Computed values

Compound  Space group  Case  Method  Remark  Result  expt.
ScAlCO  R-3m  -  HSE06  -  calculated E$_{g}$^dir 2.416 eV  -
ZrTiNb$_{2}$N$_{2}$  Pm  on the lattice of ZrTiMo2N2  AM05  -  density of electronic states g(E) within roughly 0.2 eV on either side of the Fermi level 0.419 states/eV per atom  -
MgLaPd$_{2}$Al  I-4m2  -  optB88-vdW  -  V/N 20.7 Å3/atom  -
YInSe$_{3}$  R3m  -  SCAN0  -  calculated E$_{g}$^dir 2.443 eV  -
ZrWS$_{4}$  P2/m  -  optB88-vdW  without LO-TO splitting  maximum zone-center phonon frequency (no LO-TO splitting) 358 cm-1  -
FrRb$_{2}$I$_{2}$Br  Cm  -  mTASK  -  calculated E$_{g}$^dir 7.832 eV  -
YBiO4  P2/c  -  r2SCAN  -  calculated band gap 1.18 eV  -
CdPbSeTe  P3m1  at 4.5 GPa  PET-OMat-S+D3(BJ) (machine-learned potential)  -  V/N 29.2 Å3/atom  -
3R-CuAlO$_{2}$  -  +3% biaxial strain in the (10-10) plane  r2SCAN  -  unit-cell parameter a 2.835 Å; c lattice constant 17.45 Å; volumetric mass density 4.918 g cm⁻³; average nearest-neighbor distance ⟨d$_{NN}$⟩ 1.901 Å; distance from oxygen to the closest atom in its first coordination shell 1.895 Å; first-shell O bond distance (max.) 1.945 Å  unstrained CuAlO2 (delafossite, R-3m): density = 5.06 g/cm³; unstrained CuAlO2 (rhombohedral, R-3m): a = 2.864, c = 16.95 Å
Cs$_{2}$NaAuO  P4/mmm  -  MACE-MPA-0 (machine-learned potential)  -  elastic stiffness c44 7.46 GPa; Poisson's ratio (Voigt–Reuss–Hill average) 0.277; v$_{L}$ (polycrystal) 2.394 km s⁻¹; transverse elastic wave velocity in the polycrystal 1.329 km s⁻¹; Debye temperature derived from elastic moduli 137.6 K  -
Sr2GeO4  Ama2  -3% biaxial strain in the (010) plane, other dimensions held  r2SCAN  -  static dielectric constant 10.0  -
AlPO4  P21  -  HSE06+BSE  -  E$_{B}$ of the lowest-lying direct exciton 1.496 eV; index of refraction at 589 nm (excitons included) 1.524  AlPO4 (berlinite, P3121): refractive index = 1.524 (mean of ordinary and extraordinary indices, wavelength not clearly stated)
Ga$_{2}$Al$_{2}$N$_{3}$P  Cmm2  -  HSE06  -  formation energy per atom -0.66 eV/atom  -
CuAuSn  I4/mmm  -  HSE06  -  lowest zone-center optical phonon frequency (negative if imaginary) 49.42 cm-1  -
Zn3HgW2O8  P1  -1.2% uniaxial strain along [001]  r2SCAN  -  V/N 13.9 Å3/atom  -
BaSrAl$_{4}$O$_{8}$  P1  -  rigid-ion Morse (force field)  -  V/N 13.9 Å3/atom  -